Calculated properties

Within B3LYP-D4/C-PCM with no outer waters, aqueous [Ir(NH3)2(H2O)4]³⁺ (octahedral, singlet) is found to have an Ir–N(ammine) bond distance of 2.055 Å, a d_min(Ir–OH2) of 2.069 Å and a length of the longest iridium–water bond of 2.111 Å. Within RPBE-D3//r2SCAN+rVV10, SiH2I2 on Ge(100)-(2×1) with each dimer atom capped by a single H (molecular adsorption, coverage 0.78 nm⁻²) (remark: not checked against measurements) is found to have an adsorption energy, defined as E(adsorbate/surface) − E(surface) − E(free adsorbate) of -0.44 eV.